Calculated properties

a-InGaZnO4 at a low density of 5.24 g/cm³, O atom (bonded to 1 In, 1 Ga and 1 Zn; 2.71 Å from the defect) at an O vacancy (charge 0; the missing O was bonded to 1 In, 1 Ga and 1 Zn; nearest metals Zn at 1.6 Å, Ga at 1.8 Å, In at 2.5 Å, Zn at 2.6 Å and In at 3.1 Å) by HSE06 on r²SCAN geometries (remark: such values missed their lab check; a learned potential made the glass) -> ¹⁷O quadrupole coupling constant (C_Q) 4.95 MHz